First-principles data

[r²SCAN] Y3RhGe3 (C2/m): volume = 21 Å^3/atom
[r²SCAN+rVV10] K2VTe3 (P-1): EFG V_zz (V) = 4.68 ×10²¹ V/m², electric field gradient asymmetry η at the vanadium nucleus = 0.67, magnitude of the V quadrupole coupling constant = 5.89 MHz, frequency of the uppermost V NQR line = 1.20 MHz